First-principles data

| compound | case | method | remark | result |
|---|---|---|---|---|
| the reaction Ru(tmm)(CO)3* + O* → Ru(tmm)(CO)2* + CO2* on Ru(0001) precovered with 10.1 O per nm² | 1.59 nm² cell, tmm: trimethylenemethane | harmonic transition-state theory on rev-vdW-DF2 | this method missed its lab check on clean surfaces' barriers; the barrier may be far too high, as the path may not begin at the reactant's lowest pose; the barrier may be too low, as DFT didn't follow the whole path; DFT didn't follow the whole path; may be too fast, as any rise to the separated fragments isn't counted | log10 of the forward rate constant in s⁻¹ (200 °C, per site at unit coverages) -5.7; log10 of the forward rate constant in s⁻¹ (300 °C, per site at unit coverages) -2.4; log10 of the forward rate constant in s⁻¹ (400 °C, per site at unit coverages) -0.1 |
| clean a-InGaZnO₄ slab | N atom (in C2H8NSi; bonded to 2 C and Si, and to Zn of the surface) of reacted SiH3(NMe2) (split into C2H8NSi (on O and Zn) and H (on Ga)), coverage = 0.86/nm2 | r²SCAN ΔSCF on r²SCAN+rVV10 geometries | not checked against measurements; one small patch, and a learned potential made the glass; other products may be lower | core-level N 1s binding-energy shift (relative to N bonded to 2 C and Si in gaseous SiH3(NMe2)) 1.18 eV; initial-state part of the N 1s shift (relative to N bonded to 2 C and Si in gaseous SiH3(NMe2)) 2.66 eV; final-state (screening) part of the N 1s shift (relative to N bonded to 2 C and Si in gaseous SiH3(NMe2)) -1.48 eV |
| monoclinic HfO2(001) between TiN(111) electrodes | model's 3 Hf atoms bonded to four O and one Ti in the monoclinic HfO2(001) in a stack | PBEsol on r²SCAN geometries | atoms' shifts narrowly missed their lab check; one small model of the interface; the shift's zero is unsure by a few tenths of an eV; the frozen core made Hf's shifts 21% too large in test molecules | mean initial-state Hf 4f binding-energy shift (relative to the mean line 3 to 5.5 Å from the metal in the monoclinic HfO2(001)) -0.58 eV; lowest initial-state Hf 4f binding-energy shift (relative to the mean line 3 to 5.5 Å from the metal in the monoclinic HfO2(001)) -0.90 eV; highest initial-state Hf 4f binding-energy shift (relative to the mean line 3 to 5.5 Å from the metal in the monoclinic HfO2(001)) -0.43 eV |
| N(CH₃)₂ adsorbed on Si-terminated C54 TiSi₂(111) with 8.8 × 10¹⁴ atoms/cm² of predeposited Si | lateral cell area: 1.82 nm² | r²SCAN+rVV10//rev-vdW-DF2 | the same calculation in rev-vdW-DF2 missed its lab check on clean surfaces; the surface itself rearranges; the search may have missed a lower arrangement of the layer | formation energy (against CH4(g), NH3(g) and H2(g)) 1.14 eV |
| OH-terminated amorphous SiO₂ (4.1 OH nm⁻²) | reaction O-H* + WCl5 → O-WCl4* + HCl at a full inhibitor layer of acetic acid (bound by AcOH + OH* → C2H3O2* + H2O; 3.4 per nm²), less one molecule per cell,, 1.45 nm² supercell, gas pressure 10 Pa | transition-state theory on HSE06-D3(BJ)//r²SCAN+rVV10 | not checked against measurements; an unconfirmed saddle; one patch of a glass that a learned potential made; the slab has a lower form; with estimated vibrations | log10 of the net rate per site in s⁻¹, ignoring competing reactions (250 °C) -0.9; log10 of the net rate per site in s⁻¹, ignoring competing reactions (400 °C) -0.9; log10 of the net rate per site in s⁻¹, ignoring competing reactions (550 °C) -0.9 |
| wet-chemical Si-H bond oxidation by aqueous PAA (peracetic acid) in a Si(SiH₃)F₂-H cluster representing silicon | 3 additional explicit water molecules, 1 M etchant, stepwise oxidation | PBE0-D3(BJ)/SMD//B3LYP-D4 | this method missed its lab check | Gibbs energy barrier at 25 °C (largest rise from the reactants or any minimum reached first) 57.3 kJ/mol; log10 of the Eyring rate per bond in s⁻¹ (25 °C, 1 mol/L of etchant) 2.8 |
| gaseous GeMe⁻ | triplet, anion of: methylgermanium | ωB97X-D3(BJ) | - | Hirshfeld charge on the Ge atom -0.66 e; Hirshfeld charge on the methyl ligand -0.34 e; Hirshfeld spin population on the Ge atom 1.82; Hirshfeld spin population on the methyl ligand 0.18 |
| (Mg, V)-codoped w-AlN with Mg on 33.3% and V on 16.7% of cation sites | fully relaxed, single Al₂₄Mg₁₆V₈N₄₈ SQS, single domain | GGA-PBEsol | not checked against measurements; the gap is narrow, which makes responses unsure; functionals disagree widely | piezoelectric constant e33 2.50 C/m² |
| amorphous In-Ga oxide (In:Ga = 3:1) | 12 O atoms (those within 4 Å of the defect) at an O vacancy (charge 0; the missing O was bonded to 2 In and 1 Ga; nearest metals Ga at 1.6 Å, In at 2.0 Å, In at 2.6 Å, In at 2.9 Å and In at 3.7 Å) | r²SCAN | not checked against measurements; a learned potential made the glass | mean initial-state O 1s binding-energy shift (relative to the same atoms without the defect) -0.05 eV |
| polar orthorhombic (Pca21) Hf0.5Zr0.5O2 with Ti on 12.5% of the cation sites | stress-free, one quasi-random Hf14Zr14Ti4O64 cell, uniform polarization reversal with oxygen crossing the cation planes, through Pbcm | r²SCAN+rVV10 | - | volume per cation site (at the transition state) 32.15 Å³; calculated band gap (at the transition state) 3.45 eV |
| Y substituting for Hf at the 180° domain wall on (100) in ferroelectric orthorhombic (Pca2_1) Hf₀.₅Zr₀.₅O₂ | tetragonal pattern unchanged across the wall, polar layers unshifted, cations ordered in alternating planes ⊥ c, charge q = -1, defect position (0, 0, 0) in nonpolar parent-cell coordinates, wall area 51 Å²/defect, non-crossing wall motion (each O stays in its own cation tetrahedron) | HSE06 on r²SCAN+rVV10 geometries | not checked against measurements; depends on the cell's width | barrier for the same area of wall without the defect 0.297 eV |
| a-InGaZnO (In:Ga:Zn = 1:1:4) | O atom (bonded to 1 Ga and 2 Zn; to 1 Ga and 3 Zn without the defect; 3.32 Å from the defect) at an O vacancy holding one H (charge +1; as H on metal; the missing O was bonded to 1 In and 3 Zn; nearest metals Zn at 1.9 Å, Zn at 1.9 Å, Zn at 1.9 Å, In at 2.4 Å and Zn at 3.4 Å) | r²SCAN | such values missed their lab check; a learned potential made the glass | quadrupole coupling C_Q of ¹⁷O -2.97 MHz; field-gradient asymmetry η 0.20 |